Calculations on ScIO5 in P-1 with r²SCAN yield a magnetic moment of 0.00 μB per atom.

Calculations on ZrSe2S in P21/m, No. 11 with r²SCAN yield a magnetic moment of 0.00 μB per atom.

Calculations on V2PtB2 in Cmmm, No. 65 with r²SCAN yield a magnetic moment of 0.00 μB per atom.

Calculations on LuAgSe2 in P-421m, No. 113 with r2SCAN+D4 yield a magnetic moment of 0.00 μB per atom.

With r2SCAN+U+rVV10, we obtain for CoTcCl5 in C2/m, No. 12 a magnetic moment of 0.00 μB per atom.

With r²SCAN, we obtain for Li3(CN2)(N3) in P-1, No. 2 a magnetic moment of 0.00 μB per atom.

Calculations on Li3Ni2CuSi2 in P-4m2, No. 115 with r²SCAN yield a magnetic moment of 0.00 μB per atom.

Calculations on Cs2CrCl6 in Fm-3m, No. 225 with r2SCAN+U+rVV10 yield a magnetic moment of 0.22 μB per atom.

With r²SCAN, we obtain for CaCr2Se4 in Imma, No. 74 a magnetic moment of 0.86 μB per atom.

With r²SCAN, we obtain for IrBS3 in R-3 a magnetic moment of 0.00 μB per atom.

Calculations on Fe3Br5F2 in P2/m, No. 10 with r2SCAN+U+rVV10 yield a magnetic moment of 0.00 μB per atom.

With PBE, we obtain for CaIr in Pm-3m, No. 221 a magnetic moment of 0.00 μB per atom.

Calculations on BaRhBi in P63/mmc, No. 194 with PBE yield a magnetic moment of 0.00 μB per atom.

Calculations on silver metaphosphate (AgPO3) in R3, No. 146 with PBE yield a magnetic moment of 0.00 μB per atom.

Calculations on potassium aurate (KAuO2) in Pmmm, No. 47 with r²SCAN yield a magnetic moment of 0.00 μB per atom.

With r²SCAN, we obtain for Gd4O2N3H in R3m, No. 160 a magnetic moment of 0.00 μB per atom.

With PBE, we obtain for Cs2SeS2 in Cmc21, No. 36 a magnetic moment of 0.00 μB per atom.

With HSE06, we obtain for ferruccite (NaBF4) in Cmcm a magnetic moment of 0.00 μB per atom.

Calculations on LiPtH3 in Pm-3m, No. 221 with PBEsol yield a magnetic moment of 0.00 μB per atom.

With r²SCAN, we obtain for Rb2LiVO4 in Fddd, No. 70 a magnetic moment of 0.00 μB per atom.

With r2SCAN+rVV10, we obtain for GdSb2 in Cmce, No. 64 a magnetic moment of 0.00 μB per atom.

Calculations on K2OsTaO6 in Imma, No. 74 with r2SCAN+rVV10 yield a magnetic moment of 0.00 μB per atom.

With r2SCAN+U, we obtain for Ag6V2F9 in C2/c (remark: the magnetic order is undecided) a magnetic moment of 0.22 μB per atom.

With PBE, we obtain for SmPt2In in P63/mmc (remark: 4f moments left out) a magnetic moment of 0.00 μB per atom.